## quartz (silicon dioxide) (P3$_{2}$21, #154), oxygen vacancy complexed with a carbon-for-silicon substitution (VO–CSi)
HSE results
remark: C_Si–v_O(0) may not be converged; C_Si–v_O(0) has rearranged away from the named sites
acceptor ionization energy (0/−): 6.67 eV
transition level ε(0/−) measured down from the CBM: 1.11 eV

## Al2AsP (P-4m2), As vacancy
r2SCAN with HSE06 band edges results
remark: further charges may be stable
FWHM at room temperature of the luminescence from hole capture by a centre of charge 0: 0.41 eV

## 6H-zinc sulphide (P6$_{3}$mc, #186), sulfur-on-zinc antisite defect (SZn), crystallographic site 2a located at 0, 0, 0
HSE results
ZPL (h⁺ capture at q = -1): 2.03 eV
Franck-Condon shift d$_{FC}$ for capture of a hole by a center of charge -1: 1.12 eV
avg. phonon energy (h⁺ capture at q = -1): 24 meV
Huang–Rhys factor S (lower bound, hole capture, q = -1): 47.4
classical hole capture barrier (q = -1): 0.19 eV
luminescence band maximum for radiative capture of a hole by the defect with charge -1: 0.92 eV

## α-gallium orthophosphate (P3$_{1}$21, #152)
r²SCAN results
formation energy: -2.3 eV per atom
experimental value: formation enthalpy -1413 kJ/mol (trigonal)

## La4As3 (I-43d), neutral La vacancy, La-rich
r2SCAN+rVV10 results
unrelaxed formation energy E$_{f}$: 2.64 eV

## Ba$_{3}$SrZn$_{2}$W$_{2}$O$_{12}$ (R3m, #160), nitrogen-for-oxygen substitution (NO), 9b position, fractional coordinates 0.17, 0.83, 0.08
r2SCAN with HSE06 band edges results
transition level ε(3+/2+) measured from the VBM: 1.05 eV
transition level ε(3+/2+) measured down from the CBM: 3.44 eV

## BaSnSi3O9 (P-6c2), Si vacancy
r2SCAN with HSE06 band edges results
FWHM at room temperature of the luminescence from hole capture by a centre of charge -2: 0.69 eV

## 4H-silicon carbide, interstitial silver diffusion, +1 charge state
r²SCAN results
remark: this method missed its lab check
energy barrier for diffusion within the (0 0 1) plane: 0.45 eV

## SrMgAu(100) slab (Pnma, #62), outermost layer Sr, subsurface Mg
r²SCAN results
surface energy σ: 0.7 J/m^2

## 4H-aluminum nitride, sulfur-for-nitrogen substitution (SN), Wyckoff 2a (0, 0, 0.31), at the chemical potential limit that most favors the defect
r2SCAN with HSE06 band edges results
remark: further charges may be stable
energy of defect formation with the Fermi level at the gap centre: 0.89 eV

## beta-SrCN2 (R-3m), (11-20) surface, ending in SrCN2 over SrCN2, from the bulk band edges
r²SCAN results
IP: 4.4 eV

## rhombohedral Bi2Se3 (R-3m), Se on Bi's site, in the growth that favours it most
r2SCAN+rVV10 with HSE06 band edges results
remark: further charges may be stable
ΔE$_{f}$(q = +1) with the Fermi energy at the VBM: 0.54 eV
ΔE$_{f}$(q = 0) with the Fermi energy at the VBM: 0.97 eV
ΔE$_{f}$(q = -1) with the Fermi energy at the VBM: 1.35 eV

## LaAu$_{3}$Ge(001) slab (Cm, #8), outermost layer 2 Au, subsurface Ge
r²SCAN results
work function Φ: 4.5 eV

## Sr$_{3}$AlAs$_{3}$ (Cmce, #64), neutral aluminum vacancy (VAl), aluminum-rich environment
r2SCAN+rVV10 results
energy of formation: 3.3 eV

## ScCoSi(101) slab (Pnma, #62), outermost layer ScSi, subsurface Sc
r²SCAN results
work function Φ: 3.4 eV

## monoclinic hafnia (P2$_{1}$/c, #14), magnesium-for-hafnium substitution complexed with a fluorine-for-oxygen substitution (MgHf–FO)
HSE results
remark: the host may rearrange around F_O–Mg_Hf(+1)
binding energy of the complex for (F$_\text{O}$–Mg$_\text{Hf}$)$^{+}$ formed from F$_\text{O}^{+}$ + Mg$_\text{Hf}^{0}$ (energy released on pairing): 0.54 eV